| formula | space group | system | functional | result |
|---|---|---|---|---|
| ordered ScBr$_{0.5}$Cl$_{2.5}$ | P1 | - | rVV10 | bulk modulus 17 GPa |
| copper cadmium titanium sulfide Cu$_2$CdTiS$_4$ | I-42m | - | hybrid DFT (HSE06) | lowest optical phonon at the zone centre (negative if imaginary) 61.82 cm⁻¹ |
| Ag2SrO2 | C2/c | - | DFT-PBEsol | mean electron effective mass 1.03 m_e |
| ordered Zr$_{0.25}$Ti$_{0.75}$Cu | P4mm | on the lattice of ZrTi3Au4 | DFT-PBEsol | phonon-limited resistivity at 300 K 37.4 μΩ cm |
| lead germanide PbGe | Imm2 | on the lattice of SnGe | DFT-PBEsol | density of states within about 0.2 eV of the Fermi level 0.122 states/eV per atom |
| Rb$_2$SCl$_4$IBr | I4mm | - | r2SCAN+SOC | volume 30.7 Å³/atom |
| HfNbCN | P-6m2 | - | PET-MAD-S 1.6 (machine-learned potential) | elastic constant C44 135.5 GPa; Poisson's ratio (Hill average) 0.235; longitudinal speed of sound in a polycrystal 6.645 km/s; transverse speed of sound in a polycrystal 3.909 km/s; elastic Debye temperature 571.8 K |
| WTlOI$_2$Br$_2$ | C2/m | - | hybrid DFT (HSE06) | theoretical band gap 0.00 eV |
| CdZn$_4$STe$_4$ | I-4 | - | DFT (r2SCAN) | theoretical smallest direct gap 1.650 eV |
| silver magnesium gallium oxide AgMg$_2$GaO$_4$ | I-42m | +1.12% shear strain between [001] and [100] | DFT-PBEsol | theoretical band gap 0.78 eV |
| chalcopyrite CdSiP$_2$ | - | - | AFQMC | cohesive energy 3.497 eV/atom |
| calcium magnesium germanide CaMgGe | F-43m | - | RPA@r2SCAN | formation energy -0.53 eV/atom |